Simulation summary

* Sr$_9$CaSi$_6$ (strontium calcium silicide) in I4/m, #87: r²SCAN plasma frequency ω$_p$ 0.87 eV, rms band velocity at the Fermi level 2.04 ×10⁵ m/s, ρλ 151 ×10⁻¹⁶ Ω m², minimum plasma frequency 0.49 eV, max. plasma freq. 1.00 eV, resistivity–mean free path product along the best axis 109 ×10⁻¹⁶ Ω m²
* La2AgGa3 in Fmmm: r²SCAN DOS at E$_F$ 0.68 per eV per atom